DFT results

ordered Zr₀.₂₅Ti₀.₇₅O₂ (C222), -1.2% equibiaxial strain in (100)
functional: GFN1-xTB (tight binding)
remark: doubtful
orientationally averaged effective hole mass (harmonic average): 3.507 m0